DFT results

With r2SCAN+rVV10, we obtain for initially clean Ag(100) after adsorption of 0.8 F atoms per nm² (A = 1.33 nm² per surface cell) (remark: from a provisional projection) an average back-bond ICOHP to Ag before surface modification (bonds that stay intact, surface Ag that receives 1 added F) of -0.65 eV and a mean ICOHP of remaining silver–silver back bonds after the modification at surface Ag attached to 1 added F of -0.61 eV.

With DFT (r2SCAN), we obtain for the recoil ejection of AlCl from the surface of initially bare Al(111), then modified (added Cl: 7.3 per nm²) (kick along the outward normal to the group fragment of 1 Al and 1 Cl as a whole with ligands that it shared with its neighbours, which has 8 Al-Al and 1 Cl-Al bonds to the surface and whose Al lies 5.72 Å below the highest atom, 0.83 nm² cell at 0 K) (remark: this method missed its lab check on differences between elements' cohesive energies) a frozen-atom removal energy (to take neutral fragment of 1 Al and 1 Cl far away with every atom frozen) of 2.63 eV.

Calculations on substitutional Hf at the Ti site 2.8 Å below the Si/Ti-terminated C54-TiSi2(131) surface (shortest axis a, longest axis c) with rev-vdW-DF2 (remark: this method missed its lab check on pure metals) yield a Hf-for-Ti substitution energy vs. solid hafnium and titanium of 0.29 eV and a segregation energy relative to the equivalent site 4.6 Å below the surface (negative if this site is favored) of -0.04 eV.

With LAK on r2SCAN geometries, we obtain for InGaZnO4 (R3m) with B on 11.1% of the In sites (1.4×10²¹ cm⁻³) (crystal with Ga and Zn in separate layers, periodic array of neutral dopants, at the undoped r2SCAN lattice, site symmetry m, no spin-orbit coupling) (remark: not checked against measurements; another form is close in energy, and other methods may prefer it) a number of mobile carriers per dopant in the bands of the host of 0.00.

With r2SCAN+rVV10, we obtain for an N atom (bonded to 3 H, and to Cu of the surface) of intact adsorbed NH3 on bare Cu(100) (coverage 0.99 per nm²) a d_N-H of 1.02 angstrom, a length of the N-Cu bond to the substrate of 2.07 angstrom and a perpendicular height above the outermost heavy atom of the adsorbate-free substrate of 2.2 angstrom.

With r2SCAN+rVV10, we obtain for polar orthorhombic (Pca21) HfO2 with Sr on 3.12% of the cation sites and Mo on 3.12% of the cation sites (stress-free, one quasi-random Hf30SrMoO64 cell) a mean static k value at fixed strain of 22.6, an ε11^S (static, a = long axis) of 20.1, a b-axis static k value at fixed strain of 24.3 and a clamped static relative permittivity along the polar axis c of 23.5.

With optB88-vdW//rev-vdW-DF2, we obtain for the reaction H2O* → OH* + H* on Ir(211) precovered with 14.6 F per nm² (1.09 nm² cell) (remark: not checked against measurements; the layer rearranges into a lower form than its reference; the layer rearranges into a higher form than its reference, and a lower one may exist; the layer has a lower arrangement that the search missed) a surface reaction energy ΔE, each adsorbate in its own cell of 1.84 eV.

Calculations on Co migration by the vacancy mechanism in IrAl in Pm-3m (on Ir's site, paired with a vacancy of Ir) with RPBE on r2SCAN geometries (remark: not checked against measurements; an upper bound; activation energies built on it missed their lab check) yield an Em (3D) of 4.21 eV and a highest saddle-point energy for solute jumps, relative to the most stable solute–vacancy pair of 2.95 eV.

With BEEF-vdW on rescaled rev-vdW-DF2 geometries, we obtain for Sc substituting for one Si atom at a depth of 5.0 Å in Ni/Si-terminated NiSi(010) (b < a < c setting) (remark: the same calculation in rev-vdW-DF2 missed its lab check on pure metals) a Sc-for-Si substitution energy vs. solid scandium and silicon of 0.28 eV.

Calculations on the reaction Ge-Se + HF → Ge-F + H-Se of one molecule with one Ge-Se bond in GeSe2 in the amorphous state (in the activated complex for reaction at Ge in 4-fold Se coordination, cleaving a typical 2.37 Å bond to Se that links 2 Ge at an angle of 98°) with r2SCAN+rVV10 (remark: a learned potential made the glass; the highest of 2 saddles) yield a partial-Hessian imaginary frequency (remaining host atoms fixed) of 700 1/cm, a Ge–Se distance (attacked atom to leaving atom) of 2.57 angstrom, a distance between the attacked Ge and the F of the molecule of 1.99 angstrom, a distance between the F of the molecule and the transferred H of 1.43 angstrom and a Se(leaving)–H(transferred) distance of 1.58 angstrom.

Calculations on a Ga atom (bonded to 6 O; 3.80 Å from the defect) at an O vacancy holding one H (charge +1; as H on metal; the missing O was bonded to 3 Ga; nearest metals Ga at 2.0 Å, Ga at 2.0 Å, Ga at 2.2 Å, Ga at 3.1 Å and Ga at 3.3 Å) in amorphous Ga2O3 with LAK on r2SCAN geometries (remark: such values missed their lab check; a learned potential made the glass; the sign means little, as η is near 1) yield a C_Q(⁷¹Ga) of 7.5 MHz.

Calculations on an O atom (bonded to 4 Zn; 3.00 Å from the defect) at an O vacancy holding one H (charge +1; as H on metal; the missing O was bonded to 4 Zn; nearest metals Zn at 1.9 Å, Zn at 1.9 Å, Zn at 2.1 Å, Zn at 2.6 Å and Zn at 3.2 Å) in a-InZnO (In:Zn = 1:5) with HSE06 on r2SCAN geometries (remark: such values missed their lab check; a learned potential made the glass) yield a C_Q(¹⁷O) of 1.65 MHz.